Computed values

Be2Si2PAs3 (space group C2)
functional: DFT-PBEsol
transverse speed of sound in a polycrystal: 4.032 km/s
elastic Debye temperature: 505.1 K

BaCaV2Ni2Sb4 (space group No. 21)
functional: PET-OMat-S (machine-learned potential)
transverse speed of sound in a polycrystal: 1.707 km/s
elastic Debye temperature: 198.7 K

TiIrRhPt (space group No. 47)
functional: DFT-HSE06
transverse speed of sound in a polycrystal: 3.417 km/s
elastic Debye temperature: 466.3 K

FrRb2I2Br (space group No. 8)
functional: PET-MAD-S 1.6 (machine-learned potential)
transverse speed of sound in a polycrystal: 1.121 km/s
elastic Debye temperature: 99.93 K

ordered SrSe0.25Te0.75 (space group No. 65)
functional: DFT-PBEsol
transverse speed of sound in a polycrystal: 2.185 km/s
elastic Debye temperature: 221.8 K

MgCd3Te2S2 (space group Fmm2)
functional: PET-MAD-S 1.6 (machine-learned potential)
transverse speed of sound in a polycrystal: 1.773 km/s
elastic Debye temperature: 192.3 K

Ac4SeS3Br4 (space group I-42m)
functional: DFT-PBEsol
transverse speed of sound in a polycrystal: 1.637 km/s
elastic Debye temperature: 173.9 K
hole mass (harmonic mean over directions): 0.795 m_e

La6Tl4AlGa (space group C2/m)
functional: PET-OMat-S (machine-learned potential)
transverse speed of sound in a polycrystal: 1.334 km/s
elastic Debye temperature: 143.4 K